Calculated properties

Task: estimate the HSE06+D3(BJ) result for Nb4Se3S5 in P3m1 (remark: doubtful: it includes the strain energy of another functional's geometry).
Answer: energy relative to the Cm order with 58% unlike pairs 1.832 meV/atom

Task: estimate the MACE-MPA-0 (machine-learned potential) result for Li₃NaO₄Pt in P1 (Cm order with 54% unlike pairs).
Answer: energy relative to the Cm order with 58% unlike pairs 52.95 meV/atom

Task: estimate the GFN1-xTB (tight binding) result for Al₂As₅BGa₂ in P1 (P1 order with 53% unlike pairs) (remark: doubtful: it includes the strain energy of another functional's geometry).
Answer: energy relative to the Cm order with 58% unlike pairs 2.289 meV/atom

Q: What does HSE give for ordered Zn₀.₃₇₅Hg₀.₆₂₅Se₀.₅Te₀.₅ in Cm (P1 order with 58% unlike pairs) (remark: doubtful: it includes the strain energy of another functional's geometry)?
A: The energy relative to the Cm order with 58% unlike pairs is 0.009 meV/atom.

Q: What does HSE06+D3(BJ) give for ordered TaSe₀.₇₅S₁.₂₅ in R3m (remark: doubtful: it includes the strain energy of another functional's geometry)?
A: The energy relative to the Cm order with 58% unlike pairs is 1.941 meV/atom.